Formula & Functional & ΔEf [eV per atom] \\
\hline
MnP-type RuP & r2SCAN meta-GGA & -0.6 \\